DFT results

amorphous Nb2O5, reaction Nb-O + NH3 → Nb-NH2 + H-O of one molecule with one Nb-O bond, mean over 3 typical bonds | r²SCAN on r²SCAN+rVV10 geometries (remark: the same calculation in r2SCAN+rVV10 missed its lab check on reaction energies; a learned potential made the glass; the search is unsure in glasses with a metal; at some sites the attacked bond doesn't fully break) | E(product) − E(empty glass) − E(free molecule) 0.65 eV
TiN(100) surface, no adsorbates or surface termination groups, reaction SiH2(NHtBu)2 → SiH2(NHtBu)* + NHtBu* (dissociative adsorption), 1.16 nm² simulation cell | r²SCAN+rVV10 (remark: its electronic state is in doubt) | ZPE shift of the initial-state adsorption energy (before reaction) 0.06 eV | ZPE correction to the reaction energy, separated reactants → product 0.01 eV
gas-phase dissociative ionization e⁻ + Fe(chd)(CO)3 → Fe(CO)3 + chd⁺ + 2 e⁻, chd: 1,3-cyclohexadiene | ωB97M-V//ωB97X-D3(BJ) (remark: not checked against measurements; the double hybrid and the other functionals disagree) | minimum energy thermochemically required for the reaction at 0 K 10.28 eV
monoclinic HfO2 (P21/c), Se on O's site, charge +1, spin 1/2, on the O site with 3 Hf at a mean 2.08 Å, about C1 symmetry, nucleus: Se with 2 O at 2.44 to 2.55 Å and 4 Hf at 2.49 to 2.91 Å, part of the defect and with the most spin | r²SCAN on HSE06 geometries (remark: this charge is never the stable one; the isotropic part lacks core polarization; in a test radical the isotropic part was over 25% off the all-electron value) | isotropic part of the ⁷⁷Se hyperfine interaction 54.1 MHz | ⁷⁷Se dipolar hyperfine constant T (A∥ = A_iso + 2T) 312 MHz